DFT results

Within LDA on r²SCAN+rVV10 geometries, a free-standing (011) slab of antipolar orthorhombic (Pbca) HfO2 with 8 cation layers (indexed on a 10.0 × 5.2 × 5.0 Å cell, with 6 H2O taken up on each face per 72 Å² cell) (remark: not checked against measurements) is found to have a relative energy ΔE taking the bulk m-phase (P21/c) and isolated H2O at 0 K as zero of -108.6 meV per cation and a parent-crystal ΔE vs. bulk monoclinic (P21/c) of 28.9 meV per cation.